First-principles data

[PBE0-D3(BJ)/SMD//B3LYP-D4] In–O bond cleavage by HF in the indium silicate cluster model In(OH)₂(H₂O)-OSi(OH)₃ in aqueous solution, explicit solvation by 3 further H2O, 1 mol dm⁻³ etchant, mechanism in which the metal first coordinates the new ligand (remark: this method missed its lab check; includes the metal's uptake of water; the metal may hold too few waters; forms with a further bridge, which can be much lower, were left out): ΔG(separated reactants → reactant complex) at 25 °C = -39.2 kJ mol⁻¹, G(TS1) − G(separated reactants) for In–F formation at 25 °C = -15.1 kJ mol⁻¹, free energy of intermediate 1 (bond not yet cleaved, new ligand other than water bound to the metal) at 25 °C with respect to the separated reactants = -44.3 kJ mol⁻¹, Gibbs free energy of TS2 (2 H transfers) relative to the separated reactants at 25 °C = -23.9 kJ mol⁻¹, ΔG of the second intermediate vs. separated reactants (bond intact, new ligand other than H2O on the metal, 25 °C) = -29.1 kJ mol⁻¹, Gibbs free energy change from the isolated reactants to transition state 3 (indium–oxygen bond scission) at 25 °C = -16.3 kJ mol⁻¹
[PBE0-D3(BJ)/SMD//B3LYP-D4] reaction of H₃PO₄ with In(OH)₂(H₂O)–SbH₂ (model compound for InSb) that cleaves the In–Sb linkage in aqueous solution, explicit solvation by 3 further H2O, 1 mol dm⁻³ etchant, mechanism in which the metal first coordinates the new ligand (remark: this method missed its lab check; includes the metal's uptake of water; the metal may hold too few waters): ΔG(separated reactants → reactant complex) at 25 °C = -49.2 kJ mol⁻¹, G(TS1) − G(separated reactants) for In–O formation at 25 °C = -21.8 kJ mol⁻¹, free energy of intermediate 1 (bond not yet cleaved, new ligand other than water bound to the metal) at 25 °C with respect to the separated reactants = -68.2 kJ mol⁻¹, Gibbs free energy of TS2 (2 H transfers) relative to the separated reactants at 25 °C = 46.2 kJ mol⁻¹, ΔG of the second intermediate vs. separated reactants (bond intact, new ligand other than H2O on the metal, 25 °C) = 13.5 kJ mol⁻¹, Gibbs free energy change from the isolated reactants to transition state 3 (indium–antimony bond scission) at 25 °C = 24.2 kJ mol⁻¹
[LC-ωPBE-D3(BJ)/SMD//B3LYP-D4] Si-N bond-breaking reaction in wet etching of silicon nitride by aqueous F⁻ (cluster model SiF₃-N(SiH₃)₂), 3 additional explicit water molecules, 1 M etchant, associative mechanism (remark: this method missed its lab check): ΔG(separated reactants → reactant complex) at 25 °C = 39.4 kJ mol⁻¹, Gibbs free energy of the first intermediate (adduct) relative to the separated reactants at 25 °C = -23.9 kJ mol⁻¹, ΔG of TS2 vs. separated reactants (Si–O formation, 25 °C) = 0.7 kJ mol⁻¹, Gibbs free energy change from the separated reactants to the second intermediate, an adduct, at 25 °C = -9.1 kJ mol⁻¹, ΔG(separated reactants → TS3) at 25 °C with 3 H transfers in TS3 = 31.0 kJ mol⁻¹, ΔG(separated reactants → adduct IM3) at 25 °C = -27.5 kJ mol⁻¹
[r²SCAN-D4/SMD//B3LYP-D4] the aqueous cleavage of the Si-C bond of SiF3-CH3 (a cluster model of a low-k organosilicate) by water, 2 further explicit waters, in pure water, associative path (remark: this method missed its lab check): ΔG(separated reactants → reactant complex) at 25 °C = 23.6 kJ mol⁻¹, G(TS1) − G(separated reactants) for Si–O formation at 25 °C = 29.0 kJ mol⁻¹, Gibbs free energy of the first intermediate (adduct) relative to the separated reactants at 25 °C = 23.0 kJ mol⁻¹, ΔG of TS2 vs. separated reactants (H transfer, 25 °C) = 42.7 kJ mol⁻¹, Gibbs free energy change from the separated reactants to the second intermediate, an adduct, at 25 °C = 35.6 kJ mol⁻¹, Gibbs energy of the third transition state relative to the separated reactants (Si-C breaks and 2 H transfers, 25 °C) = 134.9 kJ/mol
[ωB97M-V/C-PCM//B3LYP-D4] the aqueous cleavage of the W-O bond of WO2(OH)-OWO2OH (a cluster model of WO3) by HBr, 3 further explicit waters, etchant at 1 mol/L, its parts already together, a path on which the metal first binds the new group (remark: this method missed its lab check; includes the metal's uptake of water; the metal may hold too few waters; forms with a further bridge, which can be much lower, were left out): ΔG(separated reactants → reactant complex) at 25 °C = -38.0 kJ mol⁻¹, G(TS1) − G(separated reactants) for W–Br formation at 25 °C = 6.6 kJ mol⁻¹, Gibbs free energy of the intermediate (bond intact, new non-water ligand on the metal) relative to the separated reactants at 25 °C = -61.0 kJ mol⁻¹, ΔG of TS2 vs. separated reactants (W–O cleavage, 25 °C) = -19.7 kJ mol⁻¹, ΔG of the product complex vs. separated reactants (25 °C) = -39.8 kJ mol⁻¹
[ωB97M-V/C-PCM//B3LYP-D4] reaction of H₃PO₄ with Ga(OH)₂(H₂O)–NHGa(OH)₂(H₂O) (model compound for GaN) that cleaves the Ga–N linkage in aqueous solution, explicit solvation by 3 further H2O, 1 mol dm⁻³ etchant, mechanism in which the metal first coordinates the new ligand (remark: this method missed its lab check; includes the metal's uptake of water; the metal may hold too few waters; forms with a further bridge, which can be much lower, were left out): ΔG(separated reactants → reactant complex) at 25 °C = -3.6 kJ mol⁻¹, Gibbs free energy of the intermediate (bond intact, new non-water ligand on the metal) relative to the separated reactants at 25 °C = -58.2 kJ mol⁻¹, ΔG(separated reactants → TS2) for Ga–N bond cleavage with transfer of hydrogen at 25 °C = 17.7 kJ mol⁻¹, ΔG of the product complex vs. separated reactants (25 °C) = -61.0 kJ mol⁻¹
[ωB97M-V/C-PCM//B3LYP-D4] reaction of HF with Si(OH)₃–OSiH₃ (model compound for SiO₂) that cleaves the Si–O linkage in aqueous solution, 1 further explicit water, etchant at 1 mol/L, associative path (remark: this method missed its lab check): ΔG(separated reactants → reactant complex) at 25 °C = 20.4 kJ mol⁻¹, first transition-state Gibbs energy referenced to infinitely separated reactants (silicon–fluorine bond formation and 2 hydrogen transfers, 25 °C) = 80.8 kJ mol⁻¹, Gibbs free energy of the first intermediate (adduct) relative to the separated reactants at 25 °C = 25.3 kJ mol⁻¹, Gibbs free energy of TS2 (2 H transfers) relative to the separated reactants at 25 °C = 73.0 kJ mol⁻¹, Gibbs free energy change from the separated reactants to the second intermediate, an adduct, at 25 °C = 40.7 kJ mol⁻¹, ΔG of the product complex vs. separated reactants (25 °C) = 11.2 kJ mol⁻¹
[LC-ωPBE-D3(BJ)/SMD//B3LYP-D4] the aqueous cleavage of the Si-O bond of Si(CH3)3-OSiH3 (a cluster model of a low-k organosilicate) by NH3, 3 further explicit waters, etchant at 1 mol/L, associative path (remark: this method missed its lab check): ΔG(separated reactants → reactant complex) at 25 °C = 33.6 kJ mol⁻¹, ΔG(INT) vs. separated reactants (adduct, 25 °C) = 76.9 kJ mol⁻¹, ΔG of TS2 vs. separated reactants (Si–O cleavage, 25 °C) = 111.4 kJ mol⁻¹, ΔG of the product complex vs. separated reactants (25 °C) = 79.0 kJ mol⁻¹
[ωB97M-V/C-PCM//B3LYP-D4] wet-etch step in which liquid water breaks the Si-H bond of the silicon model cluster SiH(SiH₃)₂-H, no further explicit waters, etchant at 1 mol/L, direct path with no adduct (remark: this method missed its lab check): ΔG(separated reactants → reactant complex) at 25 °C = 14.9 kJ mol⁻¹, transition-state Gibbs energy with respect to the separated reactants at 25 °C (Si-O bond forming, Si-H bond breaking, hydrogen transfer) = 177.8 kJ mol⁻¹, ΔG of the product complex vs. separated reactants (25 °C) = -32.6 kJ mol⁻¹
[r²SCAN-D4/SMD//B3LYP-D4] aqueous cleavage of the Si-Si bond of SiH2(OH)-SiH2BH3⁻ (a cluster model of boron-doped silicon) by HF, 3 additional explicit water molecules, 1 M etchant, associative mechanism (remark: this method missed its lab check): ΔG(separated reactants → reactant complex) at 25 °C = 14.9 kJ mol⁻¹, ΔG(INT) vs. separated reactants (adduct, 25 °C) = 65.6 kJ mol⁻¹, ΔG‡ measured from the separated reactants at 25 °C (TS2: Si–Si scission and H transfer) = 120.5 kJ mol⁻¹, ΔG of the product complex vs. separated reactants (25 °C) = -90.3 kJ mol⁻¹
[r²SCAN-D4/SMD//B3LYP-D4] the aqueous cleavage of the Zr-O bond of Zr(OH)2F-OZr(OH)3 (a cluster model of ZrO2) by water, 3 further explicit waters, in pure water, hydrolysis (remark: this method missed its lab check; includes the metal's uptake of water; the metal may hold too few waters; forms with a further bridge, which can be much lower, were left out): ΔG(separated reactants → reactant complex) at 25 °C = -84.5 kJ mol⁻¹, Gibbs energy of activation Δ‡G from separated reactants (zirconium–oxygen bond cleavage, T = 25 °C) = -36.2 kJ mol⁻¹, ΔG of the product complex vs. separated reactants (25 °C) = -56.8 kJ mol⁻¹
[ωB97M-V/SMD//B3LYP-D4] Si–O bond cleavage in Si(OH)₃-OSi(OH)₃ (a cluster model of SiO₂) by HF₂⁻ in aqueous solution, no further explicit waters, etchant at 1 mol/L, associative path (remark: this method missed its lab check; with so few waters the separated reactants lie too high, so the etchant seems too reactive): ΔG(separated reactants → reactant complex) at 25 °C = -20.6 kJ mol⁻¹, G(TS1) − G(separated reactants) for Si–F formation at 25 °C = 14.0 kJ mol⁻¹, ΔG(INT) vs. separated reactants (adduct, 25 °C) = -0.3 kJ mol⁻¹, ΔG(separated reactants → TS2) for Si–O bond cleavage with transfer of hydrogen at 25 °C = 23.3 kJ mol⁻¹, ΔG of the product complex vs. separated reactants (25 °C) = -4.6 kJ mol⁻¹
[LC-ωPBE-D3(BJ)/SMD//B3LYP-D4] the aqueous cleavage of the Si-O bond of Si(OSi(OH)3)(OH)2-OSi(OH)3 (a cluster model of SiO2) by acid hydrolysis with H3O⁺, 3 further explicit waters, etchant at 1 mol/L, associative path (remark: this method missed its lab check; probably too high, as the hydronium must stay beside the bond): ΔG(separated reactants → reactant complex) at 25 °C = 24.4 kJ mol⁻¹, G(TS1) − G(separated reactants) for Si–O formation at 25 °C = 80.6 kJ mol⁻¹, ΔG(INT) vs. separated reactants (adduct, 25 °C) = 74.7 kJ mol⁻¹, ΔG(separated reactants → TS2) for Si–O bond cleavage with 2 transfers of H at 25 °C = 85.0 kJ mol⁻¹, ΔG of the product complex vs. separated reactants (25 °C) = 53.9 kJ mol⁻¹
[DLPNO-CCSD(T)/CBS//B3LYP-D4 plus ωB97M-V/SMD solvation] the aqueous cleavage of the Si-N bond of Si(NH2)2F-NHSiH3 (a cluster model of silicon nitride) by HF2⁻, 1 further explicit water, etchant at 1 mol/L, associative path (remark: this method missed its lab check; with so few waters the separated reactants lie too high, so the etchant seems too reactive): ΔG(separated reactants → reactant complex) at 25 °C = 26.2 kJ mol⁻¹, G_rel of the Si–F bond-forming, H-transfer transition state TS1 (25 °C, zero at separated reactants) = 45.2 kJ mol⁻¹, Gibbs free energy of the first intermediate (adduct) relative to the separated reactants at 25 °C = 22.1 kJ mol⁻¹, Gibbs free energy change from the separated reactants to the second intermediate, an adduct, at 25 °C = -12.5 kJ mol⁻¹, TS3 free energy referenced to the free reactants (Si-F bond making, 25 °C) = 33.6 kJ mol⁻¹, ΔG(separated reactants → adduct IM3) at 25 °C = -17.0 kJ mol⁻¹
[PBE0-D3(BJ)/SMD//B3LYP-D4] aqueous cleavage of the Ti-O bond of Ti(OH)3-OSi(OH)3 (a cluster model of a silicate of Ti) by water, model with 3 extra explicit waters, bond hydrolysis in pure water (remark: this method missed its lab check; includes the metal's uptake of water; the metal may hold too few waters; forms with a further bridge, which can be much lower, were left out): ΔG(separated reactants → reactant complex) at 25 °C = -0.3 kJ mol⁻¹, Gibbs energy of activation Δ‡G from separated reactants (titanium–oxygen bond cleavage, T = 25 °C) = 27.3 kJ mol⁻¹, ΔG of the product complex vs. separated reactants (25 °C) = 13.0 kJ mol⁻¹
[LC-ωPBE-D3(BJ)/SMD//B3LYP-D4] the aqueous cleavage of the Ge-O bond of Ge(GeH3)3-OGeH3 (a cluster model of germanium's native oxide) by OH⁻, 3 further explicit waters, etchant at 1 mol/L, associative path (remark: this method missed its lab check): ΔG(separated reactants → reactant complex) at 25 °C = 30.1 kJ mol⁻¹, G_rel of the Ge–O bond-forming, H-transfer transition state TS1 (25 °C, zero at separated reactants) = 38.3 kJ mol⁻¹, ΔG(INT) vs. separated reactants (adduct, 25 °C) = 37.5 kJ mol⁻¹, ΔG of the product complex vs. separated reactants (25 °C) = 20.7 kJ mol⁻¹
[ωB97M-V/C-PCM//B3LYP-D4] Si–N bond-breaking reaction of SiF₃-N(SiH₃)₂ (a cluster representing silicon nitride) with F⁻ and NH₄⁺ in water, 1 M pre-complexed etchant, +3 explicit H2O, associative route (remark: this method missed its lab check): ΔG(separated reactants → reactant complex) at 25 °C = 35.6 kJ mol⁻¹, Gibbs free energy of the first intermediate (adduct) relative to the separated reactants at 25 °C = -31.5 kJ mol⁻¹, ΔG of TS2 vs. separated reactants (Si–O formation, 25 °C) = -5.7 kJ mol⁻¹, Gibbs free energy change from the separated reactants to the second intermediate, an adduct, at 25 °C = -10.1 kJ mol⁻¹, free energy of the H-transfer transition state TS3 relative to the isolated reactants at 25 °C = 8.8 kJ mol⁻¹, ΔG(separated reactants → adduct IM3) at 25 °C = -5.1 kJ mol⁻¹
[PBE0-D3(BJ)/SMD//B3LYP-D4] the aqueous cleavage of the Zr-O bond of Zr(OH)2F-OZr(OH)3 (a cluster model of ZrO2) by OH⁻, 3 further explicit waters, etchant at 1 mol/L, hydrolysis (remark: this method missed its lab check; includes the metal's uptake of water; the metal may hold too few waters; forms with a further bridge, which can be much lower, were left out): ΔG(separated reactants → reactant complex) at 25 °C = -80.2 kJ mol⁻¹, Gibbs energy of activation Δ‡G from separated reactants (zirconium–oxygen bond cleavage, T = 25 °C) = -34.0 kJ mol⁻¹, ΔG of the product complex vs. separated reactants (25 °C) = -64.9 kJ mol⁻¹
[r²SCAN-D4/SMD//B3LYP-D4] Si–Si oxidation by HO₂⁻(aq) in silicon modeled as the SiH₂(OH)-SiH₂OH cluster, multistep oxidation in 1 M etchant with 3 extra explicit solvent waters (remark: this method missed its lab check): ΔG(separated reactants → reactant complex) at 25 °C = -25.8 kJ mol⁻¹, G(TS1) − G(separated reactants) for Si–O formation at 25 °C = 4.9 kJ mol⁻¹, ΔG(INT) vs. separated reactants (adduct, 25 °C) = -13.0 kJ mol⁻¹, TS2 free energy relative to the sum of the isolated reactants (Si-O forms as Si-Si and O-O break with H transfer, T = 25 °C) = -19.7 kJ mol⁻¹, ΔG of the product complex vs. separated reactants (25 °C) = -587.7 kJ mol⁻¹
[PBE0-D3(BJ)/SMD//B3LYP-D4] the aqueous cleavage of the Ga-O bond of Ga(OH)2(H2O)-OGa(OH)2(H2O) (a cluster model of Ga2O3) by oxalic acid, 3 further explicit waters, etchant at 1 mol/L, a path on which the metal first binds the new group (remark: this method missed its lab check; includes the metal's uptake of water; the metal may hold too few waters; forms with a further bridge, which can be much lower, were left out): ΔG(separated reactants → reactant complex) at 25 °C = -15.3 kJ mol⁻¹, G(TS1) − G(separated reactants) for Ga–O formation at 25 °C = -1.9 kJ mol⁻¹, free energy of intermediate 1 (bond not yet cleaved, new ligand other than water bound to the metal) at 25 °C with respect to the separated reactants = -29.0 kJ mol⁻¹, ΔG of the second intermediate vs. separated reactants (bond intact, new ligand other than H2O on the metal, 25 °C) = -71.7 kJ mol⁻¹, relative Gibbs energy of TS3 (Ga-O scission and H transfer, 25 °C, separated reactants = 0) = -20.0 kJ mol⁻¹, ΔG of the product complex vs. separated reactants (25 °C) = -54.9 kJ mol⁻¹
[LC-ωPBE-D3(BJ)/SMD//B3LYP-D4] attack of OH⁻ on Si(OH)₃-CH₂SiH₃ (a cluster representing SiC or SiCO) with Si–C cleavage in water, 2 additional explicit water molecules, 1 M etchant, associative mechanism (remark: this method missed its lab check): ΔG(separated reactants → reactant complex) at 25 °C = -13.8 kJ mol⁻¹, G(TS1) − G(separated reactants) for Si–O formation at 25 °C = 45.7 kJ mol⁻¹, ΔG(INT) vs. separated reactants (adduct, 25 °C) = 25.5 kJ mol⁻¹, ΔG_TS2 relative to the free reactants (Si-C breaking with H transfer, T = 25 °C) = 96.0 kJ mol⁻¹, ΔG of the product complex vs. separated reactants (25 °C) = -83.1 kJ mol⁻¹
[ωB97M-V/C-PCM//B3LYP-D4] Ga–N bond cleavage in Ga(OH)₂(H₂O)-NHGa(OH)₂(H₂O) (a cluster model of GaN) by HF₂⁻ in aqueous solution, explicit solvation by 3 further H2O, 1 mol dm⁻³ etchant, mechanism in which the metal first coordinates the new ligand (remark: this method missed its lab check; includes the metal's uptake of water; the metal may hold too few waters; forms with a further bridge, which can be much lower, were left out): ΔG(separated reactants → reactant complex) at 25 °C = 0.2 kJ mol⁻¹, G(TS1) − G(separated reactants) for Ga–F formation at 25 °C = 8.1 kJ mol⁻¹, free energy of intermediate 1 (bond not yet cleaved, new ligand other than water bound to the metal) at 25 °C with respect to the separated reactants = -19.5 kJ mol⁻¹, Gibbs free energy change from the free reactants to the second transition state (formation of the Ga–F bond and 2 hydrogen transfers) at 25 °C = -9.0 kJ mol⁻¹, ΔG of the second intermediate vs. separated reactants (bond intact, new ligand other than H2O on the metal, 25 °C) = -45.2 kJ mol⁻¹, Gibbs free energy change from the isolated reactants to transition state 3 (gallium–nitrogen bond scission) at 25 °C = 12.9 kJ mol⁻¹
[ωB97M-V/SMD//B3LYP-D4] the aqueous cleavage of the Si-C bond of SiF3-CH2SiH3 (a cluster model of SiC or SiCO) by water, 3 further explicit waters, in pure water, associative path (remark: this method missed its lab check): ΔG(separated reactants → reactant complex) at 25 °C = 19.4 kJ mol⁻¹, G(TS1) − G(separated reactants) for Si–O formation at 25 °C = 32.9 kJ mol⁻¹, Gibbs free energy of the first intermediate (adduct) relative to the separated reactants at 25 °C = 23.0 kJ mol⁻¹, ΔG of TS2 vs. separated reactants (H transfer, 25 °C) = 28.2 kJ mol⁻¹, Gibbs free energy change from the separated reactants to the second intermediate, an adduct, at 25 °C = 23.6 kJ mol⁻¹, Gibbs energy of the third transition state relative to the separated reactants (Si-C breaks and H transfer, 25 °C) = 150.2 kJ/mol
[PBE0-D3(BJ)/SMD//B3LYP-D4] the aqueous cleavage of the B-O bond of B(OH)2-OSi(OH)3 (a cluster model of borosilicate glass) by acid hydrolysis with H3O⁺, 1 further explicit water, etchant at 1 mol/L, associative path (remark: this method missed its lab check; with so few waters the separated reactants lie too high, so the etchant seems too reactive): ΔG(separated reactants → reactant complex) at 25 °C = 13.4 kJ mol⁻¹, G(TS1) − G(separated reactants) for B–O formation at 25 °C = 56.3 kJ mol⁻¹, Gibbs free energy of the first intermediate (adduct) relative to the separated reactants at 25 °C = 46.9 kJ mol⁻¹, Gibbs free energy change from the separated reactants to the second intermediate, an adduct, at 25 °C = 72.6 kJ mol⁻¹, relative Gibbs energy of TS3 (B-O scission and H transfer, 25 °C, separated reactants = 0) = 72.7 kJ mol⁻¹, ΔG of the product complex vs. separated reactants (25 °C) = 28.0 kJ mol⁻¹